First-principles data

At the ωB97X-D3(BJ) level, the gas-phase ligand-exchange TS for NbH$_2$Cl$_3$ + SiH$_4$ → NbH$_3$Cl$_2$ + SiH$_3$Cl (on the singlet potential energy surface) shows a Nb-Cl distance (breaking bond) of 2.53 Å, a Nb-Cl Mayer bond order (breaking bond) of 0.55, a Si-H distance (breaking bond) of 1.81 Å, a Si-H Mayer bond order (breaking bond) of 0.29, a Nb-H distance (forming bond) of 1.77 Å and a Nb-H Mayer bond order (forming bond) of 0.62.

According to HSE06 on r2SCAN+rVV10 geometries, Ca-Sn co-doped wurtzite GaN with 12.5% Ca and 12.5% Sn on the cation sites (zero stress, one Ga$_{36}$Ca$_6$Sn$_6$N$_{48}$ SQS supercell, coherent switching path through the planar layered-hexagonal structure) (remark: not checked against measurements) has a switching barrier of 356.4 meV per formula unit.

At the HSE06 on r2SCAN geometries level, a Ga atom (bonded to 5 O; 2.48 Å from the defect) at interstitial H (charge -1; as a hydroxyl; nearest metals Ga at 2.5 Å, Ga at 2.5 Å, Ga at 2.6 Å, Ga at 2.6 Å and Ga at 2.9 Å) in amorphous In-Ga oxide (In:Ga = 1:5) (remark: such values missed their lab check; a learned potential made the glass; metals trap two of the electrons, and in HSE06 such forms are almost never as stable as charge +1; includes a lasting rearrangement of the glass) shows a quadrupole coupling C_Q of ⁷¹Ga of -22.2 MHz.

According to HSE06 ΔSCF on r2SCAN+rVV10 geometries, an F atom (in F3S, which has no bond to the surface; bonded to S; F-S 1.57 Å; one of 2 alike) of reacted SF6 (split into F3S (with no bond to the surface) and 3 × F (on Ga)) on bare GaAs(110) (coverage 0.74 per nm²) (remark: its lab check passed, but had no case like this; other products may be lower; less sure, as electrons probably drifted into a level that the hole pulls down) has a core-level F 1s binding energy (from the vacuum level of the adsorbate-free surface, calibrated to one measured line) of 693.17 eV.

According to one-shot HSE06 on r2SCAN+rVV10 orbitals and geometries, a free-standing rutile (P42/mnm) SnO$_2$(100) slab with 6 cation layers (2×1 surface supercell (30 Å²), each surface carrying 1 additional O as peroxo species) (remark: not checked against measurements; the k-mesh can miss a band edge) has an electron affinity (from the bulk band edge, mean of both faces) of 7.14 eV.

According to r2SCAN+rVV10, the etch step (*Ge)(*Si)SiCl2 + HCl(g) → (*Si)SiCl3 + *GeH (HCl breaking the Si-Ge back bond; once the site has reacted with 1 HCl) on 2×1-reconstructed Si$_{0.5}$Ge$_{0.5}$(100) surface, one Cl per dimer atom (1.22 nm² surface cell) (remark: includes the strain of a crowded layer; one random arrangement of the alloy; other bonds change too) has a zero-point correction to the activation barrier (from the adsorbed state) of -0.08 eV and a zero-point correction to the transition-state energy (relative to the separated reactants) of -0.05 eV.

At the r2SCAN with HSE06 band edges level, platinum substituting for boron in zinc-blende BP (remark: spin-orbit coupling matters here, and is left out; less sure for a partly filled d or f shell; a charge may not be stable) shows a transition level above valence band (+2/+1) of 0.16 eV and a transition level below conduction band (+2/+1) of 1.80 eV.

According to rev-vdW-DF2, TiCl4 adsorbed on Si-terminated C54-TiSi2(111) precovered with 5.9 I per nm² (1.36 nm² cell) (remark: this method missed its lab check on clean surfaces; the layer has a lower arrangement that the search missed) has an adsorption energy (negative if bound) of -0.45 eV.

At the LAK on r2SCAN geometries level, an O atom (bonded to 2 In, 1 Ga and 2 Zn at 2.08 to 2.33 Å) in amorphous In-Ga-Zn oxide (In:Ga:Zn = 3:1:1) (defect-free, quenched sample 8) (remark: such values missed their lab check; a learned potential made the glass) shows a quadrupole coupling C_Q of ¹⁷O of 1.98 MHz.

At the r²SCAN level, the recoil ejection of AlF from the surface of restructured form of amorphous Al$_2$O$_3$ with OH, subsequently with OH swapped for F at 3.6/nm² (collective kick of the AlF unit (shared ligands in) along the surface normal, outward, 4 Al–O and 1 F–Al bonds to the surface, Al at −2.39 Å relative to the highest atom, 1.11 nm² cell, 0 K) (remark: a learned potential made the glass; on a coarse k-mesh that may miss the band edges) shows a calculated band gap of the slab (before the kick) of 4.41 eV.

At the DD-r2SCAN level, zinc substituting for gallium paired with zinc substituting for gallium in GaN (lowest-energy configuration for each charge state) (remark: the pair may not be bound; not checked against measurements) shows a lowest principal value of the elastic dipole (positive if it expands the crystal) (charge -2, Fermi level at the valence band top) of 4.0 eV, a middle principal value of the elastic dipole (positive if it expands the crystal) (charge -2, Fermi level at the valence band top) of 4.3 eV and a highest principal value of the elastic dipole (positive if it expands the crystal) (charge -2, Fermi level at the valence band top) of 9.4 eV.

At the r²SCAN level, antipolar orthorhombic (Pbca) HfO2 with Be on 3.12% of the cation sites and compensating vacancies on 1.56% of the O sites (clamped to the polar phase's (111) plane at -2% biaxial strain, in its own lowest orientation, one quasi-random Hf31BeO63 cell) (remark: not checked against measurements) shows an energy relative to the polar Pca21 film of -17.7 meV per formula unit.

At the r2SCAN+rVV10 level, the reaction Co* + CH3COOH(g) → Co(CH3COO)* + H* (on O) at a top Co atom (originally bonded to 5 O) on CoO (100) surface, no adsorbates (1.42 nm² surface cell) (remark: not checked against measurements) shows a reaction energy of the ligand's uptake of -1.57 eV.

According to r2SCAN+rVV10//rev-vdW-DF2, CH$_3$CH$_2$OH* → CH$_3$CH$_2$O* + H* on Rh(111) precovered with 3.0 CH$_2$CHCH$_2$/nm² (surface cell area 1.01 nm²) (remark: not checked against measurements; the slab's lower magnetic state isn't used) has a reaction energy (each species adsorbed separately) of -0.36 eV.

At the r²SCAN level, interstitial H in non-crystalline Ga-Zn oxide of metal ratio Ga:Zn = 1:2 (remark: a learned potential made the glass; the activation energy is too high, to judge by measurements) shows a standard deviation over samples of the long-range migration barrier from the deepest site (charge +1) of 0.16 eV.

At the PBEsol on rescaled r2SCAN geometries level, B bound to the Si vacancy in Si$_2$V in P6$_2$22 (relative to the vacancy-free host, B adjacent to 5 Si and 5 V, B$_2$H$_6$ as B source and H$_2$ as by-product, pure Si as reservoir for the removed Si) (remark: not checked against measurements) shows a solution energy (without zero-point energy) of 1.48 eV and a solution energy (with zero-point energy from r2SCAN) of 1.10 eV.

At the transition-state theory on RPBE with r2SCAN+rVV10's prefactor level, a single Ni adatom on Mo(110) with both in-plane lattice constants reduced by 3% (remark: not checked against measurements) shows a rate per path of hopping in the easiest direction (25 °C) of 560000 s⁻¹, a rate per path of hopping in the easiest direction (100 °C) of 1.1e+07 s⁻¹, a rate per path of hopping in the easiest direction (250 °C) of 3.5e+08 s⁻¹ and a rate per path of hopping in the easiest direction (400 °C) of 2.3e+09 s⁻¹.

At the HISS level, the N-decorated V_O near the interface between Al$_2$O$_3$ and In$_{0.5}$Ga$_{0.5}$As(110) (in amorphous Al$_2$O$_3$ on top of In$_{0.5}$Ga$_{0.5}$As(110), 0.3 Å away from their boundary, interface 1) (remark: one site in one model; one charge is only metastable; the glass itself may hold the carrier; includes a wider rearrangement of the stack; the same calculation in HSE06 missed its lab check) shows a transition level above valence band of In0.5Ga0.5As (0/-1) of 1.04 eV.

According to r²SCAN, an O atom (bonded to 2 In and 1 Zn; 3.50 Å from the defect) at interstitial H (charge -1; as a hydroxyl; nearest metals Zn at 2.5 Å, Ga at 2.7 Å, Zn at 2.7 Å, In at 2.9 Å and In at 2.9 Å) in amorphous In-Ga-Zn oxide (In:Ga:Zn = 2:1:3) (remark: not checked against measurements; a learned potential made the glass; it may ionize in a larger cell; metals trap two of the electrons, and in HSE06 such forms are almost never as stable as charge +1; includes a lasting rearrangement of the glass; without the cell's charged background, about 0.2 eV higher per unit of positive charge; with the core hole its sign may differ) has an initial-state O 1s binding-energy shift (relative to its element's mean in the defect-free film) of -0.76 eV and an initial-state O 1s binding-energy shift (relative to the same atom without the defect) of -0.01 eV.

At the PBEsol on r2SCAN geometries level, nickel substituting for silicon in RhSi in Pnma (remark: not checked against measurements) shows a solution energy (against bulk Ni and bulk Si) of 2.90 eV.

At the HSE06 on r2SCAN+rVV10 geometries level, P21/c ZrO$_2$ with 6.25% of the cations replaced by Sr and 6.25% by W (zero stress, one Zr$_{28}$Sr$_2$W$_2$O$_{64}$ special quasirandom structure (SQS)) (remark: not checked against measurements) shows a calculated band gap (counting any defect levels) of 3.96 eV.

At the r2SCAN ΔSCF on r2SCAN+rVV10 geometries level, a C atom (bonded to 3 H and C; C-C 1.49 Å) of intact adsorbed acetylacetone (enol) on hydroxylated anatase TiO2(001), with 4.7 terminal OH per nm² (coverage 0.78 per nm²) (remark: the real surface's full reconstruction is left out) shows a core-level C 1s binding energy (from the vacuum level of the adsorbate-free surface, calibrated to one measured line) of 290.45 eV.

According to rev-vdW-DF2, the Rh_Ir defect 2.3 Å beneath the Al/Ir-terminated (110) surface of IrAl has a height of Rh above the clean surface's top atoms of -2.34 Å, a displacement of Rh from the lattice site of 0.00 Å, a distance from Rh to the nearest Al of 2.53 Å, a distance from Rh to the nearest Ir of 2.98 Å, a Bader charge of Rh of -1.44 e and a largest displacement of a host atom of 0.01 Å.

At the r2SCAN molecular dynamics level, the recoil ejection of Zn from the surface of originally bare wurtzite ZnO(10-10) on which O has been replaced by 2 Cl at 1.5 per nm² (single MD trajectory, 13.85 eV outward normal recoil of Zn (2 Zn-O, 2 Zn-Cl surface bonds, depth 2.85 Å below the top atom), cell area 1.34 nm², 0 K) shows a gain in potential energy (at 67.82 fs) of 5.41 eV, a gain in potential energy (at 81.35 fs) of 6.44 eV, a gain in potential energy (at 93.7 fs) of 7.59 eV, a gain in potential energy (at 110.21 fs) of 8.48 eV, a gain in potential energy (at 128.18 fs) of 8.87 eV and a gain in potential energy (at 147.98 fs) of 8.44 eV.